First-principles data

ZrMoCr<sub>4</sub> (#164) by PBE -> magnetic moment per atom 0.00 Bohr magnetons per atom
manganese monotelluride (#63), +2.4% uniaxial strain along [010] by rev-vdW-DF2 -> magnetic moment per atom 0.00 Bohr magnetons per atom